Calculated properties

| Crystal | Space group | System | Functional | Remark | Result |
|---|---|---|---|---|---|
| GeSeS | C2/c, #15 | - | DD-r2SCANH with spin-orbit coupling | - | smallest vertical gap relative to the band gap Eg, both from DD-r2SCANH 0.20 eV |
| full-Heusler Ru₂VGe | - | - | r2SCAN+rVV10 | - | formation energy from the elements -0.43 eV per atom |
| Ir2Ga2Sn | P-4c2 | - | r2SCAN | - | total magnetic moment per atom 0.00 Bohr magnetons per atom |
| Ba₂₄HgHf₅O₃₄(O₂) | P1, #1 | (010) slab | r2SCAN | may be polar | surface energy 0.69 J/m² |
| Mg₇Co₂O₉ | Fm3̄m, #225 | - | r2SCAN+U | - | K0 172 GPa |
| (100)-oriented Mg₄W₁₃Ru₁₂ surface | I4̄3m, #217 | - | r2SCAN | - | E_vac − EF 4.28 eV |
| Y4Zr5W2C8 | P2/m | - | r2SCAN | - | crystal density 6.94 g/cm3; ΔE vs. competing phases 27 meV per atom; cohesive energy Ec 7.09 eV per atom; total density of states (TDOS) at EF 0.35 per eV per atom |
| Ba₂HoGaSe₅ | Pnma, #62 | - | HSE06 | 4f levels left out | theoretical direct band gap 2.93 eV; theoretical band gap in the presence of spin-orbit coupling 2.76 eV |
| ScHf₈TiN₁₂ | C2/m, #12 | - | r2SCAN | - | K0 225 GPa |
| Cs₂LaSmS₄ | Pmma, #51 | - | the study of doping limits (r2SCAN, against HSE06's band edges) | - | Fermi-level limit for hole doping, measured upward from the top of the valence band 0.28 eV; n-type doping limit below the CBM -0.78 eV |
| Cs₂LaTh₅O₁₁N | Pm, #6 | - | HSE06 | - | crystal density 8.36 g/cm3 |
| (203)-oriented ScAg₃Hg₂ surface | P4/mmm, #123 | - | r2SCAN | - | surface energy 0.97 J/m² |
| (0001)-oriented Co₃Ir surface | P6₃/mmc, #194 | slab: large | r2SCAN | - | r2SCAN-calculated oxygen adsorption energy ΔE_O -0.13 eV |
| (101̄)-oriented Cs₂BiInS₄ surface | P2/c, #13 | - | r2SCAN+rVV10 | - | surface energy 0.28 J/m² |
| SrNi4O8 | R-3m | - | r2SCAN+U | - | mean atomic volume 12.8 A^3/atom |
| SmCuPb | P6₃mc, #186 | - | r2SCAN | - | formation energy from the elements -0.53 eV per atom |